Calculated properties

According to r2SCAN+rVV10, the (100) surface of orthorhombic TiSiO₄ in No. 65 (12.6 Å film) (remark: doubtful: it includes the strain energy of another functional's geometry) has an E_surf of 1.11 J m⁻². According to PET-OMAD-S+D3(BJ) (machine-learned potential), the (112̄0) surface of rhombohedral AgBiS₂ in No. 166 (6.1 Å film) has an E_surf of 1.06 J m⁻².